Calculated properties

* GdISi (P3̄m1): r2SCAN+rVV10 Re(ε) at 633 nm 2.3, ε″(633 nm) 4.4
* intermetallic TaRu₅ (P6̄2m): r2SCAN meta-GGA Re(ε) at 633 nm -11, ε″(633 nm) 46
* CaGaF₆ (calcium gallium fluoride) (Fm3̄m): r2SCAN meta-GGA Re(ε) at 633 nm 1.3, ε″(633 nm) 0.02
* NdPtAl (Pnma): r2SCAN meta-GGA Re(ε) at 633 nm -2.4, ε″(633 nm) 16
* AsBi₃Te₄Y₈ (R3̄m): r2SCAN+rVV10 Re(ε) at 633 nm 7.4, ε″(633 nm) 5.3
* intermetallic SrRhSn₅ (P4/mmm): r2SCAN meta-GGA Re(ε) at 633 nm -7.1, ε″(633 nm) 25
* La4SnSiTe2 (P2/m): r2SCAN+rVV10 Re(ε) at 633 nm 7.1, ε″(633 nm) 8.4
* Hf3Mo2Zn (Cmmm): r2SCAN meta-GGA Re(ε) at 633 nm 0.00, ε″(633 nm) 17
* Sc₂NiAl₄Si₂ (scandium nickel aluminum silicide) (I4/mmm): r2SCAN meta-GGA Re(ε) at 633 nm 5.6, ε″(633 nm) 18
* intermetallic CaAgAl₃ (I4mm): r2SCAN meta-GGA Re(ε) at 633 nm -0.08, ε″(633 nm) 26
* intermetallic Ta₂PdAl₃ (P6₃/mmc): r2SCAN meta-GGA Re(ε) at 633 nm 3.6, ε″(633 nm) 20
* Pt₃Ge (platinum germanide) (C2/m): r2SCAN meta-GGA Re(ε) at 633 nm 6.5, ε″(633 nm) 32